formula	space group	functional	result
monoclinic NaIr(SO4)2	No. 12	r2SCAN	EFG Vzz (Na) -1.04 ×10²¹ V/m²; ηQ(Na) 0.58; Na quadrupolar coupling constant CQ (absolute value) 2.61 MHz; highest pure quadrupole resonance frequency of sodium 1.38 MHz; EFG Vzz (S) -3.28 ×10²¹ V/m²; ηQ(S) 0.21
monoclinic CsCaTiBr6	No. 5	r2SCAN+U+rVV10	hole effective density of states (Nv) at 300 K 1.9e+20 cm^-3; E(VB) − E(VB−1) in the spin channel of the valence-band maximum 1.13 eV; energy separation between the spin-up and spin-down valence-band maxima 1.18 eV
monoclinic BaAu2GeSe2S2	No. 5	r2SCAN + spin-orbit coupling	spin splitting of the valence band 22 meV; coefficient α of the SOC-induced valence-band spin splitting 0.29 eV Å; SOC-induced conduction-band spin splitting 0.00 meV; CB spin-splitting coefficient α 0.23 eV Å
orthorhombic gadolinium dioxycarbonate	No. 63	r2SCAN	Gd 5d electron count per atom (filled states) 1.2; barycentre of the filled part of the Gd 5d band referenced to the valence band edge Ev -2.46 eV; Gd 4f electron count per atom (filled states) 7.1; barycentre of the filled part of the Gd 4f band referenced to the valence band edge Ev -2.28 eV; C 2p electron count per atom (filled states) 1.4; barycentre of the filled part of the C 2p band referenced to the valence band edge Ev -6.41 eV
hexagonal TbCo3Ga2	No. 191	r2SCAN	⟨q_Bader⟩(Tb) 1.53 e; ⟨q_Bader⟩(Co) -0.41 e; ⟨q_Bader⟩(Ga) -0.14 e
orthorhombic Ba2PdH6	No. 64	r2SCAN	hole effective mass along the c axis 0.47 m0; hole eff. mass (b direction) 0.48 m0; hole effective mass along the a axis 44 m0
monoclinic Ca3Ga2As4	No. 15	r2SCAN	mean atoms-in-molecules (AIM) basin volume for Ca 14.7 Å3; mean atoms-in-molecules (AIM) basin volume for Ga 16.1 Å3; mean atoms-in-molecules (AIM) basin volume for As 35.5 Å3
monoclinic LiCm2RuO6	No. 14	r2SCAN	shortest Ru–O distance 1.95 angstrom; shortest Li–O distance 2.04 angstrom; minimum Cm–O interatomic distance 2.31 angstrom